First-principles data

Formula	Symmetry	Theory	Calculated band gap energy Eg of the photodiode material [eV]
CeHf3O8	P-1	HSE06, with r²SCAN's spin-orbit correction	3.83